First-principles data

BEEF-vdW on rev-vdW-DF2 geometries run on bare RuO2(110), ordered monolayer of the carboxylic acid C19H38O2 (R-COOH → RCOO* + H*, R = octadecyl, H* on a surface anion) (remark: not checked against measurements; r2SCAN+rVV10's magnetism here may be an artefact; a small difference, which magnifies errors; at one density or more, without spin, though the layer may be magnetic) finished: reaction energy per added molecule (on going from 2.55 to 3.40 per nm², negative if favourable) = -2.3 eV
rev-vdW-DF2 run on hydroxylated rutile SnO2(110), with 4.7 terminal OH and 4.7 bridging OH per nm², ordered monolayer of the silanetriol C10H7F17O3Si (O-H* + R-Si(OH)3 → O-Si(OH)2R* + H2O, R = 1H,1H,2H,2H-perfluorodecyl) (remark: not checked against measurements; sensitive to the slab's thickness; the silanes aren't cross-linked; a small difference, which magnifies errors) finished: reaction energy per added molecule (on going from 2.33 to 3.11 per nm², negative if favourable) = -1.3 eV